Relaxed structures from a DFT study of these cases:
- an O vacancy with 2 N in place of 2 O beside it near the interface of monoclinic HfO2(001) on amorphous SiO2
- an O vacancy near the interface of monoclinic HfO2(001) on amorphous SiO2

They can include metastable forms and reference structures, such as a clean host or a free molecule. Learned potentials proposed many of the starting structures, and made any amorphous part.

A periodic cell (Hf50N2O175Si39, charge -1, net moment 1 μB), relaxed in r2SCAN:
266
Lattice="11.4649 0 0 0.1224 11.5557 0 0 0 26.6217" pbc="T T T"
O 0.544 4.082 0.047
O 10.494 1.839 0.095
O 2.881 8.643 0.077
O 7.946 8.842 0.117
O 3.453 11.316 0.077
O 1.17 6.731 0.197
O 6.148 4.165 0.295
O 2.774 2.293 0.501
O 9.664 5.293 0.547
O 0.589 9.311 0.5
O 7.453 0.258 0.61
O 5.458 7.022 0.749
Hf 5.678 11.407 0.696
Hf 3.549 6.786 0.963
Hf 9.999 9.023 0.984
Hf 0.778 2.239 1.223
Hf 7.754 4.499 1.239
Hf 9.118 0.798 1.402
Hf 4.729 3.196 1.389
Hf 2.408 10.1 1.545
Hf 0.141 5.589 1.595
O 3.615 4.901 1.745
Hf 6.827 7.986 1.687
O 1.191 0.318 1.761
O 8.31 2.697 1.797
O 5.867 9.733 1.885
O 10.64 7.364 2.003
O 5.478 1.448 2.354
O 10.129 10.697 2.385
O 0.919 3.777 2.541
O 7.753 6.169 2.46
O 3.292 8.363 2.553
O 10.813 1.756 2.729
O 8.619 8.672 2.726
O 6.298 4.026 2.818
O 1.692 6.281 2.816
O 3.867 10.976 2.756
O 3.555 2.863 3.231
O 10.342 5.131 3.24
O 8.142 0.569 3.277
O 1.25 9.744 3.263
O 5.887 7.583 3.491
Hf 0.215 0.015 3.652
Hf 7.145 2.307 3.7
Hf 2.629 4.627 3.708
Hf 9.498 6.981 3.727
Hf 4.838 9.359 3.745
Hf 3.979 1.058 4.033
Hf 1.773 7.942 4.136
Hf 8.666 10.31 4.101
Hf 10.866 3.364 4.163
Hf 6.324 5.693 4.188
O 1.941 0.799 4.392
O 8.86 3.056 4.495
O 4.326 5.402 4.472
O 6.655 10.027 4.454
O 11.231 7.559 4.569
O 5.869 1.323 5.032
O 10.55 10.566 5.029
O 1.321 3.647 5.095
O 8.228 5.939 5.116
O 3.647 8.261 5.143
O 11.153 1.48 5.315
O 4.372 10.737 5.326
O 6.603 3.786 5.388
O 2.071 6.091 5.414
O 8.957 8.401 5.382
O 3.6 2.042 5.909
O 1.361 8.981 5.915
O 8.278 11.312 5.913
O 10.511 4.388 5.966
O 5.962 6.606 6.053
Hf 1.592 1.749 6.284
Hf 6.277 10.962 6.305
Hf 8.482 4.07 6.355
Hf 3.929 6.373 6.392
Hf 10.851 8.629 6.36
Hf 9.903 0.429 6.7
Hf 5.316 2.742 6.748
Hf 3.107 9.668 6.741
Hf 0.786 5.083 6.803
Hf 7.696 7.368 6.824
O 2.128 11.456 7.025
O 8.969 2.245 7.116
O 4.365 4.534 7.128
O 6.734 9.152 7.123
O 11.34 6.877 7.249
O 10.887 10.298 7.621
O 6.222 1.036 7.664
O 1.664 3.364 7.704
O 4 7.988 7.735
O 8.594 5.66 7.767
O 0.097 1.313 7.908
O 4.763 10.53 7.89
O 7.024 3.635 7.987
O 2.467 5.949 8.048
O 9.373 8.2 8.056
O 8.819 0.086 8.503
O 2.013 9.316 8.519
O 4.309 2.429 8.579
O 11.178 4.734 8.627
O 6.68 7.041 8.675
Hf 7.905 1.884 8.906
Hf 1.073 11.126 8.866
Hf 3.353 4.218 8.981
Hf 5.623 8.828 8.988
Hf 10.257 6.534 9.097
Hf 4.72 0.519 9.337
Hf 0.166 2.895 9.353
Hf 7.118 5.221 9.43
Hf 9.357 9.863 9.384
Hf 2.521 7.595 9.489
O 2.695 0.247 9.666
O 9.635 2.462 9.844
O 5.124 4.898 9.841
O 7.41 9.444 9.77
O 0.554 7.118 9.962
O 11.257 10.132 10.177
O 6.63 0.85 10.26
O 2.041 3.162 10.288
O 4.445 7.611 10.272
O 8.996 5.35 10.379
O 5.153 10.254 10.448
O 0.419 1.039 10.473
O 7.334 3.31 10.533
O 2.834 5.581 10.621
O 9.705 7.86 10.791
O 4.347 1.534 11.137
O 8.951 10.951 11.129
O 2.092 8.946 11.188
O 11.274 3.862 11.251
Hf 2.297 1.261 11.458
O 6.763 6.157 11.508
Hf 9.229 3.652 11.558
Hf 4.734 6.018 11.564
Hf 6.971 10.418 11.581
Hf 6.159 2.184 11.803
Hf 0.13 8.184 11.793
Hf 10.807 11.468 11.822
Hf 1.57 4.593 12.024
O 5.097 3.878 12.436
Hf 8.416 7.071 12.425
O 7.513 8.785 12.474
O 1.504 6.78 12.569
Hf 3.151 9.857 12.595
O 10.855 9.74 12.68
N 1.241 0.156 12.848
O 2.595 2.929 12.824
O 7.19 0.593 12.929
O 9.749 1.489 12.888
O 7.733 2.97 13.009
O 3.93 7.831 12.981
O 5.259 10.647 12.97
O 9.376 4.921 13.095
O 3.405 5.392 13.225
O 10.525 7.039 13.264
Si 4.045 3.23 13.51
Si 8.316 1.587 13.64
Si 2.771 6.854 13.594
O 4.855 1.711 13.653
O 0.499 4.719 13.674
Si 10.614 5.527 13.966
N 1.759 9.468 14.098
Si 5.07 0.147 14.195
Si 0.959 10.995 14.323
O 8.107 6.888 14.412
O 10.877 10.877 14.91
O 3.865 11.104 14.897
O 3.938 3.616 15.04
O 2.364 7.117 15.157
O 8.211 1.589 15.269
O 6.097 0.185 15.428
Si 1.742 8.585 15.527
O 10.426 5.3 15.571
O 9.064 9.04 15.613
O 1.471 0.157 15.688
Si 8.292 7.616 15.817
O 0.198 8.598 16.04
Si 10.476 9.721 15.978
Si 6.903 1.33 16.231
Si 2.933 11.002 16.23
O 6.018 2.688 16.417
Si 4.635 3.549 16.477
O 6.833 7.83 16.461
O 2.656 9.439 16.605
O 4.866 5.092 16.873
O 9.079 6.833 17.034
Si 10.301 5.782 17.103
O 10.354 10.396 17.437
O 3.457 0.237 17.472
O 3.533 2.887 17.451
O 0.215 6.482 17.587
O 7.224 0.744 17.704
O 4.618 7.652 17.689
Si 6.115 8.288 17.81
O 6.303 9.883 17.878
Si 4.257 6.095 17.985
O 2.679 5.907 18.171
Si 3.112 1.591 18.301
O 10.057 4.633 18.268
O 1.543 1.601 18.666
Si 7.076 11.036 18.708
Si 1.259 6.316 18.798
Si 10.133 10.556 19.012
O 6.694 7.702 19.225
O 5.018 5.656 19.342
O 8.529 10.608 19.302
O 10.767 0.341 19.492
O 4.033 1.624 19.613
O 1.417 7.684 19.628
Si 10.759 4.345 19.731
Si 0.441 1.42 19.846
O 0.692 5.165 19.783
O 10.82 9.331 19.831
O 6.049 11.34 19.919
O 11.102 2.8 20.003
Si 6.196 6.443 20.107
O 7.446 5.469 20.361
O 1.871 10.107 20.44
Si 0.783 8.892 20.466
Si 4.873 0.746 20.668
O 9.838 4.804 20.987
O 1.253 0.982 21.201
O 5.841 1.734 21.486
O 5.534 6.844 21.542
Si 8.368 4.993 21.599
Si 2.252 11.21 21.582
O 3.859 11.515 21.553
O 5.24 4.208 21.988
O 0.566 8.476 22.023
O 7.761 3.577 22.169
Si 6.25 3.001 22.374
Si 5.059 5.705 22.593
O 8.328 6.158 22.751
O 1.759 10.579 23.014
O 3.56 5.846 23.111
Si 0.763 9.318 23.393
O 6.05 2.462 23.895
O 6.016 5.796 23.895
O 10.794 9.817 23.926
Si 7.402 6.581 24.036
O 10.124 0.697 24.32
O 1.699 4.701 24.345
O 7.116 8.146 24.277
O 11.252 2.976 24.408
O 8.289 10.387 24.485
O 3.525 1.425 24.58
Si 3.214 5.182 24.561
O 1.334 8.383 24.581
O 10.694 5.485 24.76
Si 9.816 10.754 24.792
Si 4.799 2.426 24.899
O 4.128 3.885 24.915
Si 0.333 4.355 25.063
Si 11.093 1.602 25.199
Si 7.278 9.408 25.305
O 8.138 6.01 25.368
O 1.124 1.044 25.65
O 3.45 6.221 25.715
O 5.947 10.2 25.716
Si 9.694 6.209 25.801
Si 2.754 1.085 25.972
O 10.141 7.723 25.999
Si 1.381 8.212 26.186
O 5.212 1.832 26.367
O 9.982 10.758 26.406

A periodic cell (Hf50N2O175Si39, charge -1, net moment 1 μB), relaxed in r2SCAN:
266
Lattice="11.4649 0 0 0.1224 11.5557 0 0 0 26.6217" pbc="T T T"
O 0.545 4.079 0.043
O 10.505 1.83 0.092
O 2.882 8.641 0.081
O 7.944 8.84 0.118
O 3.462 11.318 0.086
O 1.17 6.729 0.196
O 6.146 4.169 0.298
O 2.781 2.292 0.501
O 9.655 5.289 0.533
O 0.59 9.306 0.501
O 7.458 0.25 0.61
Hf 5.684 11.404 0.696
O 5.45 7.019 0.753
Hf 3.541 6.779 0.961
Hf 9.998 9.015 0.981
Hf 0.785 2.229 1.219
Hf 7.756 4.489 1.238
Hf 9.125 0.788 1.399
Hf 4.728 3.191 1.393
Hf 2.408 10.092 1.548
Hf 0.134 5.58 1.586
O 3.609 4.892 1.745
Hf 6.82 7.984 1.685
O 1.195 0.311 1.766
O 8.307 2.683 1.794
O 5.858 9.73 1.891
O 10.63 7.352 2
O 5.472 1.435 2.359
O 10.126 10.686 2.384
O 0.911 3.767 2.537
O 7.745 6.16 2.455
O 3.287 8.35 2.556
O 10.811 1.741 2.725
O 8.613 8.662 2.729
O 6.293 4.012 2.816
O 1.682 6.269 2.811
O 3.854 10.957 2.785
O 3.542 2.845 3.231
O 10.331 5.115 3.231
O 8.137 0.553 3.278
O 1.238 9.729 3.256
O 5.883 7.572 3.494
Hf 0.325 11.552 3.65
Hf 7.133 2.286 3.694
Hf 2.614 4.613 3.703
Hf 9.49 6.966 3.724
Hf 4.831 9.344 3.76
Hf 3.969 1.046 4.041
Hf 1.764 7.93 4.13
Hf 8.652 10.296 4.103
Hf 10.854 3.345 4.154
Hf 6.316 5.679 4.18
O 1.931 0.766 4.406
O 8.847 3.036 4.489
O 4.317 5.384 4.466
O 6.645 10.013 4.466
O 11.222 7.549 4.565
O 5.859 1.305 5.034
O 10.536 10.547 5.029
O 1.306 3.627 5.091
O 8.216 5.92 5.109
O 3.636 8.241 5.144
O 11.138 1.457 5.313
O 6.588 3.763 5.38
O 2.057 6.071 5.405
O 8.945 8.381 5.386
O 4.373 10.713 5.367
O 3.587 2.026 5.907
O 1.351 8.979 5.905
O 8.265 11.28 5.926
O 10.491 4.365 5.957
O 5.95 6.575 6.055
Hf 1.578 1.72 6.285
Hf 8.466 4.038 6.346
Hf 6.272 10.932 6.332
Hf 3.919 6.337 6.381
Hf 10.84 8.615 6.36
Hf 9.892 0.403 6.707
Hf 5.311 2.713 6.735
Hf 0.765 5.056 6.791
Hf 7.684 7.35 6.817
Hf 3.093 9.64 6.753
O 8.941 2.21 7.111
O 4.344 4.493 7.12
O 6.704 9.118 7.134
O 2.154 11.449 7.064
O 11.316 6.855 7.236
O 10.874 10.274 7.622
O 6.198 1.014 7.664
O 1.647 3.336 7.698
O 3.983 7.951 7.728
O 8.569 5.635 7.756
O 0.083 1.282 7.898
O 7.004 3.603 7.973
O 2.444 5.902 8.027
O 4.759 10.486 7.986
O 9.342 8.184 8.066
O 8.808 0.056 8.526
O 1.974 9.271 8.495
O 4.268 2.376 8.579
O 11.155 4.705 8.605
O 6.675 7.03 8.682
Hf 7.878 1.845 8.903
Hf 1.051 11.096 8.878
Hf 3.322 4.18 8.972
Hf 5.605 8.781 9.018
Hf 10.231 6.504 9.086
Hf 0.142 2.866 9.344
Hf 4.652 0.528 9.367
Hf 7.119 5.189 9.411
Hf 2.493 7.542 9.442
Hf 9.328 9.83 9.425
O 2.666 0.151 9.756
O 9.614 2.448 9.816
O 5.113 4.87 9.79
O 7.324 9.508 9.794
O 0.53 7.062 9.941
O 4.418 7.574 10.25
O 11.233 10.109 10.181
O 6.568 0.798 10.262
O 2.017 3.121 10.285
O 0.391 0.999 10.444
O 8.985 5.333 10.366
O 7.324 3.272 10.51
O 2.822 5.539 10.61
O 5.008 10.14 10.668
O 9.676 7.869 10.777
O 2.11 8.86 11.102
O 4.305 1.499 11.17
O 11.254 3.842 11.232
O 8.927 10.89 11.187
Hf 2.223 1.243 11.542
Hf 4.745 5.95 11.533
O 6.758 6.138 11.475
Hf 9.212 3.602 11.562
Hf 6.974 10.421 11.661
Hf 6.121 2.179 11.794
Hf 0.137 8.172 11.753
Hf 10.812 11.501 11.856
Hf 1.546 4.555 12.003
Hf 3.513 9.661 12.261
O 5.09 3.922 12.364
Hf 8.412 7.037 12.416
O 7.477 8.753 12.485
O 1.528 6.782 12.578
O 10.984 9.736 12.664
O 9.666 1.615 12.763
O 2.614 2.946 12.822
O 7.201 0.628 12.907
O 4.027 7.695 12.903
N 0.945 0.534 12.954
O 7.646 3.034 13.015
O 9.367 4.908 13.075
O 3.392 5.316 13.237
O 10.518 7.022 13.215
O 5.237 10.685 13.155
Si 4.046 3.345 13.5
Si 8.284 1.667 13.618
O 4.939 1.829 13.628
Si 2.81 6.809 13.568
O 0.493 4.714 13.655
Si 10.607 5.519 13.942
N 2.085 9.725 13.962
Si 5.069 0.295 14.281
Si 1.044 11.128 14.316
O 8.091 6.864 14.397
O 10.933 10.873 14.851
O 3.985 3.658 15.05
O 2.522 7.249 15.092
O 3.775 0.125 15.172
O 8.286 1.675 15.247
O 6.237 0.234 15.389
Si 1.984 8.775 15.375
O 10.428 5.312 15.547
O 9.249 8.921 15.544
O 1.413 0.163 15.804
Si 8.328 7.602 15.795
O 0.442 8.696 15.9
Si 10.614 9.695 15.911
Si 6.986 1.391 16.219
Si 2.945 11.163 16.349
O 6.085 2.739 16.406
O 6.892 7.962 16.429
Si 4.693 3.58 16.479
O 2.878 9.545 16.522
O 4.907 5.126 16.881
O 9.011 6.756 17.03
Si 10.277 5.761 17.09
O 10.417 10.3 17.399
O 3.608 2.9 17.453
O 0.154 6.53 17.576
O 4.657 7.69 17.631
O 3.309 0.255 17.741
O 7.295 0.802 17.691
Si 6.141 8.347 17.785
O 6.316 9.944 17.894
Si 4.254 6.15 17.951
O 2.664 5.976 18.081
O 10.068 4.592 18.238
Si 3.117 1.714 18.412
Si 1.242 6.333 18.747
Si 7.117 11.099 18.694
O 1.554 1.883 18.762
Si 10.184 10.574 18.956
O 6.693 7.731 19.203
O 4.959 5.731 19.345
O 8.58 10.659 19.259
O 10.842 0.375 19.36
O 1.393 7.675 19.621
O 4.064 1.778 19.709
Si 10.754 4.353 19.719
O 0.711 5.138 19.709
O 10.84 9.382 19.849
Si 0.432 1.484 19.861
O 6.083 11.444 19.89
O 11.016 2.81 20.1
Si 6.173 6.483 20.09
O 7.41 5.486 20.337
O 1.906 10.087 20.438
Si 0.794 8.897 20.464
Si 4.898 0.806 20.686
O 9.833 4.903 20.94
O 1.234 0.961 21.193
O 5.533 6.869 21.542
O 3.871 11.534 21.523
O 5.878 1.728 21.566
Si 8.362 5.041 21.566
Si 2.267 11.208 21.566
O 5.257 4.22 21.986
O 0.578 8.477 22.022
O 7.786 3.618 22.16
Si 6.283 3.031 22.398
Si 5.062 5.718 22.583
O 8.316 6.204 22.72
O 1.78 10.579 23.005
O 3.562 5.844 23.105
Si 0.779 9.322 23.387
O 6.092 2.524 23.934
O 6.015 5.812 23.888
O 10.81 9.82 23.926
Si 7.4 6.601 24.018
O 10.134 0.695 24.319
O 1.703 4.703 24.341
O 7.109 8.161 24.272
O 11.259 2.974 24.405
O 8.3 10.389 24.487
O 3.556 1.427 24.583
Si 3.217 5.186 24.557
O 1.345 8.387 24.58
O 10.699 5.484 24.754
Si 9.827 10.752 24.791
Si 4.821 2.443 24.911
O 4.125 3.89 24.928
Si 0.337 4.354 25.058
Si 11.106 1.599 25.195
O 8.143 6.018 25.34
Si 7.282 9.414 25.304
O 1.14 1.045 25.644
O 3.448 6.228 25.71
O 5.951 10.206 25.714
Si 9.693 6.208 25.787
Si 2.771 1.085 25.968
O 10.142 7.721 25.995
Si 1.383 8.21 26.183
O 5.224 1.835 26.378
O 9.988 10.754 26.407

A periodic cell (Hf50N2O175Si39), relaxed in r2SCAN:
266
Lattice="11.4649 0 0 0.1224 11.5557 0 0 0 26.6217" pbc="T T T"
O 0.528 4.097 0.034
O 10.48 1.851 0.085
O 2.861 8.657 0.071
O 7.923 8.864 0.12
O 3.437 11.333 0.087
O 1.152 6.747 0.187
O 6.109 4.183 0.296
O 2.759 2.306 0.499
O 9.636 5.3 0.54
O 0.569 9.322 0.486
O 7.434 0.268 0.61
O 5.434 7.034 0.747
Hf 5.661 11.419 0.681
Hf 3.523 6.794 0.937
Hf 9.978 9.032 0.969
Hf 0.762 2.246 1.206
Hf 7.726 4.507 1.226
Hf 9.103 0.807 1.389
Hf 4.696 3.204 1.384
Hf 2.382 10.106 1.538
Hf 0.112 5.598 1.573
O 3.58 4.91 1.744
Hf 6.798 8.004 1.677
O 1.171 0.327 1.767
O 8.276 2.701 1.791
O 5.829 9.746 1.89
O 10.609 7.371 2
O 5.445 1.454 2.363
O 10.101 10.704 2.383
O 0.884 3.784 2.529
O 7.721 6.176 2.452
O 3.26 8.365 2.553
O 10.786 1.759 2.719
O 8.589 8.678 2.728
O 6.266 4.031 2.814
O 1.651 6.286 2.814
O 3.822 10.97 2.791
O 3.508 2.855 3.228
O 10.309 5.132 3.231
O 1.206 9.74 3.249
O 8.113 0.568 3.278
O 5.857 7.585 3.492
Hf 0.175 0.009 3.638
Hf 7.102 2.299 3.681
Hf 2.588 4.628 3.689
Hf 9.466 6.978 3.712
Hf 4.802 9.355 3.752
Hf 3.943 1.059 4.033
Hf 10.825 3.361 4.138
Hf 1.737 7.947 4.119
Hf 8.627 10.311 4.091
Hf 6.289 5.694 4.168
O 1.905 0.771 4.416
O 8.818 3.053 4.485
O 4.29 5.396 4.469
O 6.618 10.025 4.466
O 11.196 7.565 4.568
O 5.831 1.313 5.039
O 10.507 10.557 5.03
O 1.275 3.638 5.085
O 8.185 5.93 5.108
O 3.608 8.247 5.149
O 11.108 1.468 5.309
O 6.554 3.769 5.381
O 2.029 6.083 5.403
O 8.916 8.39 5.387
O 4.345 10.718 5.374
O 3.558 2.044 5.908
O 1.326 9.005 5.905
O 8.237 11.289 5.93
O 10.462 4.378 5.953
O 5.923 6.585 6.059
Hf 1.551 1.736 6.27
Hf 8.437 4.052 6.33
Hf 10.813 8.632 6.347
Hf 6.248 10.935 6.322
Hf 3.894 6.352 6.368
Hf 9.863 0.418 6.692
Hf 5.284 2.717 6.727
Hf 0.735 5.075 6.768
Hf 7.657 7.36 6.807
Hf 3.067 9.65 6.751
O 8.908 2.221 7.107
O 4.318 4.5 7.124
O 6.67 9.122 7.137
O 2.15 11.473 7.092
O 11.29 6.874 7.236
O 10.849 10.292 7.629
O 6.163 1.02 7.673
O 1.612 3.359 7.692
O 3.958 7.962 7.741
O 8.542 5.647 7.758
O 0.055 1.299 7.886
O 6.973 3.613 7.972
O 2.42 5.92 8.021
O 4.733 10.489 7.997
O 9.315 8.201 8.065
O 8.786 0.075 8.532
O 1.946 9.282 8.506
O 4.221 2.367 8.604
O 11.115 4.727 8.594
O 6.651 7.035 8.696
Hf 7.84 1.856 8.889
Hf 3.292 4.197 8.941
Hf 1.022 11.107 8.864
Hf 5.584 8.78 9.024
Hf 10.2 6.523 9.071
Hf 0.071 2.893 9.304
Hf 4.642 0.508 9.359
Hf 7.098 5.19 9.401
Hf 2.475 7.548 9.433
Hf 9.315 9.848 9.408
O 2.646 0.106 9.821
O 9.569 2.484 9.798
O 5.086 4.865 9.787
O 7.311 9.536 9.78
O 0.513 7.056 9.939
O 11.226 10.116 10.184
O 6.532 0.797 10.268
O 1.957 3.15 10.267
O 4.39 7.573 10.278
O 0.34 1.035 10.425
O 8.955 5.34 10.371
O 7.279 3.269 10.516
O 2.793 5.537 10.602
O 4.99 10.121 10.678
O 9.654 7.869 10.776
O 2.094 8.849 11.131
O 4.259 1.431 11.209
O 11.227 3.848 11.234
O 8.946 10.877 11.199
Hf 2.201 1.387 11.395
Hf 4.725 5.916 11.516
O 6.729 6.12 11.49
Hf 9.184 3.621 11.551
Hf 6.962 10.416 11.648
Hf 0.111 8.133 11.747
Hf 6.116 2.156 11.815
Hf 10.834 11.45 11.858
Hf 1.502 4.597 12.01
Hf 3.505 9.537 12.328
O 5.063 3.876 12.366
Hf 8.389 7.034 12.414
O 7.428 8.743 12.47
O 1.518 6.779 12.603
O 11.009 9.7 12.674
N 1.212 0.352 12.816
O 9.719 1.563 12.777
O 2.576 2.974 12.8
O 7.213 0.609 12.891
O 4.01 7.697 12.944
O 7.669 2.987 12.995
O 9.327 4.903 13.087
O 5.165 10.71 13.129
O 3.393 5.323 13.231
O 10.503 7.001 13.197
Si 4.016 3.305 13.505
Si 8.322 1.626 13.608
Si 2.789 6.784 13.608
O 4.886 1.79 13.654
O 0.459 4.715 13.665
Si 10.566 5.512 13.96
N 2.154 9.66 14.005
Si 5.072 0.262 14.316
Si 1.159 11.1 14.28
O 8.122 6.913 14.399
O 11.024 10.932 14.77
O 3.943 3.651 15.044
O 2.501 7.207 15.135
O 8.332 1.669 15.234
O 6.313 0.225 15.332
O 4.004 11.534 15.304
Si 1.958 8.731 15.428
O 9.222 9.052 15.46
O 10.393 5.314 15.562
O 1.495 0.192 15.741
Si 8.364 7.697 15.776
O 0.384 8.697 15.834
Si 10.615 9.772 15.842
Si 7.015 1.394 16.191
O 6.095 2.735 16.324
O 6.928 8.004 16.427
Si 2.943 11.124 16.422
Si 4.699 3.565 16.456
O 2.776 9.513 16.612
O 4.914 5.11 16.854
O 9.12 6.915 17.008
Si 10.307 5.826 17.095
O 10.445 10.391 17.324
O 3.644 2.852 17.432
O 0.237 6.523 17.536
O 4.689 7.679 17.604
O 7.282 0.824 17.673
O 3.243 0.231 17.819
Si 6.16 8.364 17.783
Si 4.295 6.138 17.943
O 6.299 9.966 17.89
O 2.71 5.965 18.113
O 10.046 4.693 18.266
Si 3.114 1.725 18.438
Si 7.118 11.118 18.681
O 1.556 1.954 18.767
Si 1.281 6.338 18.752
Si 10.203 10.611 18.898
O 6.711 7.755 19.201
O 8.597 10.673 19.2
O 10.853 0.408 19.328
O 5.03 5.716 19.316
O 1.414 7.691 19.612
O 4.074 1.801 19.721
Si 10.75 4.398 19.734
O 0.718 5.16 19.715
O 10.865 9.401 19.759
Si 0.426 1.525 19.851
O 6.098 11.469 19.885
O 10.992 2.842 20.076
Si 6.205 6.499 20.089
O 7.45 5.523 20.357
Si 0.798 8.922 20.431
O 1.908 10.113 20.422
Si 4.908 0.821 20.692
O 9.855 4.929 20.982
O 1.23 0.987 21.176
O 5.526 6.878 21.525
O 3.87 11.551 21.517
O 5.89 1.734 21.577
Si 8.378 5.061 21.597
Si 2.263 11.232 21.553
O 5.259 4.229 21.972
O 0.543 8.519 21.99
O 7.789 3.638 22.175
Si 6.285 3.047 22.402
Si 5.053 5.727 22.566
O 8.318 6.218 22.756
O 1.764 10.602 22.99
O 3.55 5.848 23.083
Si 0.759 9.347 23.366
O 6.076 2.547 23.94
O 5.994 5.823 23.881
O 10.794 9.841 23.922
Si 7.377 6.609 24.034
O 10.109 0.714 24.314
O 1.675 4.741 24.329
O 7.086 8.17 24.283
O 11.247 2.99 24.395
Si 3.197 5.202 24.537
O 8.28 10.402 24.484
O 3.537 1.436 24.579
O 1.324 8.405 24.56
O 10.662 5.492 24.753
Si 9.808 10.77 24.783
Si 4.798 2.458 24.905
O 4.091 3.9 24.923
Si 0.316 4.374 25.048
Si 11.083 1.619 25.186
Si 7.263 9.43 25.3
O 8.104 6.027 25.37
O 1.116 1.064 25.649
O 3.435 6.245 25.691
O 5.93 10.221 25.711
Si 9.663 6.216 25.791
Si 2.75 1.099 25.963
O 10.114 7.73 25.996
Si 1.364 8.228 26.164
O 5.198 1.848 26.375
O 9.965 10.774 26.404
